formula & system & theory & remark & result \\
\hline
CF4 adsorbed on bare Si0.5Ge0.5(100), with buckled dimers (p(2×2)) & coverage 0.82 per nm², intact & r2SCAN+rVV10 & this method missed its lab check; one random arrangement of the alloy & adsorption energy E_ads (negative = exothermic) -0.23 eV \\
AlCl3 on p(2×1)-O/Mo(110), 0.5 ML O in threefold hollows & coverage 0.89 per nm², intact & RPA@PBEsol//r2SCAN+rVV10 & not checked against measurements; counts from the monomer, though the vapour can be largely dimers; at best metastable, as a reacted form is lower in r2SCAN+rVV10 & adsorption energy E_ads (negative = exothermic) -1.95 eV \\
(CH3)3SiCl adsorbed on bare Cu(111) & coverage 1.14 per nm², intact & RPA@PBEsol//r2SCAN+rVV10 & not checked against measurements & adsorption energy E_ads (negative = exothermic) -0.27 eV \\
O* on clean Cu2O(111) & coverage 0.81 per nm² & r2SCAN+rVV10 & not checked against measurements; the gap nearly closes, so it's sensitive to the cell and method; the surface is metastable, as it has a lower form; a bond of the surface opens & adsorption energy E_ads (negative = exothermic) -4.17 eV; adsorption energy with respect to 1/2 O2(g) -1.34 eV \\
AlMeCl2 adsorbed on hydroxylated anatase TiO2(001), with 4.7 terminal OH per nm² & coverage 0.78 per nm², intact & r2SCAN+rVV10 & not checked against measurements; the real surface's reconstruction is left out; counts from the monomer, though the vapour can be largely dimers & adsorption energy E_ads (negative = exothermic) -1.91 eV \\
CH4 adsorbed on Si-CH3-terminated a-SiO2 (4.1 Si-CH3 nm⁻²) & coverage 0.69 per nm², intact & rev-vdW-DF2//r2SCAN+rVV10 & not checked against measurements; one small patch, and a learned potential made the glass & adsorption energy E_ads (negative = exothermic) -0.21 eV \\
bare Ge(111)-(2×2) with adatoms and rest atoms, with adsorbed AlCl3 & coverage 0.60 per nm², intact & ωB97M-V//r2SCAN+rVV10 & the same calculation in r2SCAN+rVV10 missed its lab check; counts from the monomer, though the vapour can be largely dimers & adsorption energy E_ads (negative = exothermic) -1.78 eV \\
HfCl4* on m-HfO2(001) fluorinated with 7.6 bridging F per nm² & coverage 0.95 per nm², intact & HSE06-D3//r2SCAN+rVV10 & not checked against measurements; one of several forms of this termination; the surface is metastable, as it has a lower form & adsorption energy E_ads (negative = exothermic) -2.67 eV \\
atomic O adsorbed on Ir(111), with a quarter layer of O in fcc hollows (2×2) & coverage 0.98 per nm² & vdW-DF2 & not checked against measurements & adsorption energy E_ads (negative = exothermic) -4.09 eV; adsorption energy with respect to 1/2 O2(g) -1.39 eV \\
RuCp2 adsorbed on bare amorphous InGaZnO4 & coverage 0.86 per nm², intact & ωB97M-V//r2SCAN+rVV10 & not checked against measurements; one small patch, and a learned potential made the glass; a bond of the surface opens & adsorption energy E_ads (negative = exothermic) -1.78 eV \\
Al(Me-amd)(CH3CH(CH2)CH3)2 on the mixed Al/Sc termination of Al3Sc(111) & Me-amd: N,N'-dimethylacetamidinate & r2SCAN+rVV10//rev-vdW-DF2 & the same calculation in rev-vdW-DF2 missed its lab check & E_ads (negative if bound) -1.61 eV; formation energy ΔEf with respect to solid aluminum and gaseous CH4, NH3 and H2 8.04 eV \\
SiH3(NMe2) adsorbed on fluorinated β-Ga2O3(010), with 2.9 terminal F and 8.7 bridging F per nm² & coverage 0.73 per nm², intact & HSE06-D3//r2SCAN+rVV10 & not checked against measurements; the surface is metastable, as it has a lower form & adsorption energy E_ads (negative = exothermic) -1.67 eV \\
SiH2Cl2 on the fluorinated (111) surface of bixbyite In2O3 carrying 3.4 bridging F atoms per nm² & coverage 0.56 per nm², intact & RPBE-D3//r2SCAN+rVV10 & not checked against measurements; partly dissociated, with a bond stretched by over 18%; at best metastable, as a reacted form is lower in r2SCAN+rVV10; a bond of the surface opens & adsorption energy E_ads (negative = exothermic) -0.87 eV \\
SF6 on β-Si3N4(0001) with 6.0 F and 6.0 NH per nm² & coverage 0.67 per nm², intact & RPBE-D3//r2SCAN+rVV10 & not checked against measurements & adsorption energy E_ads (negative = exothermic) -0.21 eV \\
H2 adsorbed on Co/Si-terminated CoSi2(110) & - & r2SCAN+rVV10//rev-vdW-DF2 & the same calculation in rev-vdW-DF2 missed its lab check & E_ads (negative if bound) -0.52 eV \\
AlCl2F adsorbed on Al/Rh-terminated RhAl(110) & - & RPBE//rev-vdW-DF2 & the same calculation in rev-vdW-DF2 missed its lab check; some starts fell apart, so it may be short-lived & E_ads (negative if bound) -1.15 eV; formation energy ΔEf with respect to solid aluminum and gaseous HCl, HF and H2 -4.26 eV \\